Computed values

crystal & symmetry & method & remark & result \\
\hline
hafnium titanate (HfTiO$_{4}$) & #47 & GGA-PBE & doubtful & electron effective mass m* 1.01 m0 \\
K$_{4}$BiAsO$_{5}$ & #38 & SCAN & doubtful: it includes the strain energy of another functional's geometry & heat of formation -1.48 eV atom⁻¹ \\